orthorhombic KSrReH₉ (#62) was studied in r2SCAN, where its unscreened plasma energy of the conduction electrons equals 1.00 eV, its smallest eigenvalue of the unscreened plasma frequency tensor equals 0.63 eV, its lowest plasmon frequency equals 0.51 eV, its spectral width of the transmission window above the plasmon equals 0.00 eV, its αs (opaque sample) equals 80 % and its visible transmittance T_vis at a film thickness of 10 nm equals 73 %. Within r2SCAN, CaYMg14 (P4/mmm) is found to have an unscreened plasma energy of the conduction electrons of 4.45 eV, a smallest eigenvalue of the unscreened plasma frequency tensor of 3.90 eV, a lowest plasmon frequency of 10.80 eV, a plasmonic quality factor −ε1/ε2 at 633 nm of 1.5, an αs (opaque sample) of 19 % and a visible transmittance T_vis at a film thickness of 10 nm of 26 %. Within r2SCAN, orthorhombic Sc₄InS₂ (#63) is found to have an unscreened plasma energy of the conduction electrons of 2.71 eV, a smallest eigenvalue of the unscreened plasma frequency tensor of 1.84 eV, a lowest plasmon frequency of 12.65 eV, an αs (opaque sample) of 50 %, a visible transmittance T_vis at a film thickness of 10 nm of 34 % and an energy width ΔE of the hyperbolic window of 0.00 eV. Within r2SCAN, MoPd6Pt2 (C2/m) is found to have an unscreened plasma energy of the conduction electrons of 3.68 eV, a smallest eigenvalue of the unscreened plasma frequency tensor of 3.24 eV, a plasmonic quality factor −ε1/ε2 at 633 nm of 0.52, an αs (opaque sample) of 26 %, a visible transmittance T_vis at a film thickness of 10 nm of 11 % and an energy width ΔE of the hyperbolic window of 0.00 eV. Within r2SCAN, tetragonal Co₂FeGe (#123) is found to have an unscreened plasma energy of the conduction electrons of 5.61 eV, a smallest eigenvalue of the unscreened plasma frequency tensor of 5.53 eV, a lowest plasmon frequency of 18.28 eV, an αs (opaque sample) of 41 %, a visible transmittance T_vis at a film thickness of 10 nm of 17 % and an energy width ΔE of the hyperbolic window of 0.00 eV. Within r2SCAN, orthorhombic Nb₄As₃ (#63) is found to have an unscreened plasma energy of the conduction electrons of 2.44 eV, a smallest eigenvalue of the unscreened plasma frequency tensor of 2.33 eV, a lowest plasmon frequency of 21.35 eV, an αs (opaque sample) of 43 %, a visible transmittance T_vis at a film thickness of 10 nm of 23 % and an energy width ΔE of the hyperbolic window of 0.00 eV. hexagonal Ta₃CrB₈ (#191) was studied in r2SCAN, where its unscreened plasma energy of the conduction electrons equals 5.41 eV, its smallest eigenvalue of the unscreened plasma frequency tensor equals 4.08 eV, its plasmonic quality factor −ε1/ε2 at 633 nm equals 0.60, its αs (opaque sample) equals 31 %, its visible transmittance T_vis at a film thickness of 10 nm equals 23 % and its energy width ΔE of the hyperbolic window equals 0.00 eV. Within r2SCAN, tetragonal La₄ZnAl₃ (#123) is found to have an unscreened plasma energy of the conduction electrons of 3.10 eV, a lowest plasmon frequency of 11.95 eV, a plasmonic quality factor −ε1/ε2 at 633 nm of 0.11, an αs (opaque sample) of 39 %, a visible transmittance T_vis at a film thickness of 10 nm of 17 % and an energy width ΔE of the hyperbolic window of 0.00 eV. Within r2SCAN, monoclinic Ho₇Au₂Te₂ (#12) is found to have an unscreened plasma energy of the conduction electrons of 2.19 eV, a smallest eigenvalue of the unscreened plasma frequency tensor of 0.83 eV, a lowest plasmon frequency of 14.11 eV, a plasmonic quality factor −ε1/ε2 at 633 nm of 0.10, an αs (opaque sample) of 51 % and a visible transmittance T_vis at a film thickness of 10 nm of 39 %. Within r2SCAN, tetragonal YRhPd₂B (#123) is found to have an unscreened plasma energy of the conduction electrons of 3.76 eV, a smallest eigenvalue of the unscreened plasma frequency tensor of 3.62 eV, a lowest plasmon frequency of 13.45 eV, an αs (opaque sample) of 50 %, a visible transmittance T_vis at a film thickness of 10 nm of 19 % and an energy width ΔE of the hyperbolic window of 0.00 eV. Within r2SCAN+rVV10, hexagonal LaRhSb (#194) is found to have an unscreened plasma energy of the conduction electrons of 3.96 eV, a smallest eigenvalue of the unscreened plasma frequency tensor of 3.19 eV, a lowest plasmon frequency of 12.74 eV, an αs (opaque sample) of 49 %, a visible transmittance T_vis at a film thickness of 10 nm of 38 % and an energy width ΔE of the hyperbolic window of 0.00 eV. orthorhombic CaPdGa₂Si (#63) was studied in r2SCAN, where its unscreened plasma energy of the conduction electrons equals 4.72 eV, its smallest eigenvalue of the unscreened plasma frequency tensor equals 4.53 eV, its lowest plasmon frequency equals 14.15 eV, its plasmonic quality factor −ε1/ε2 at 633 nm equals 0.06, its αs (opaque sample) equals 42 % and its visible transmittance T_vis at a film thickness of 10 nm equals 25 %.